Simulation summary

Task: estimate the rev-vdW-DF2 result for the loss of one O atom from adsorbed OSiO to the Ru(10-15) surface, leaving SiO* and O*.
Answer: d_TS(Si-O), breaking bond 2.51 Å, absolute value of the transition-state imaginary frequency, frozen slab 183 1/cm, net Bader charge of the adsorbate at the transition state -0.73 e and E_ZPE(TS) − E_ZPE(IS) -0.03 eV